First-principles data

WCoNi2 (space group F-43m), on the lattice of FeCoNi2 | GGA-PBEsol | average nearest-neighbour interatomic distance 2.410 Å | average of the 8 shortest interatomic distances from the W site 2.410 Å
TaSiC2 (space group No. 186) | GGA-PBEsol | atomic volume 12.2 Å³ per atom